formula  space group  functional  calculated density [g/cm³]  energy above the lowest-energy combination of other phases [meV per atom]  atomization energy per atom [eV per atom]  electronic DOS g(EF) [per eV per atom]
Cl6Pb2V  Fm-3m  PBE  5.15  169  3.25  0.31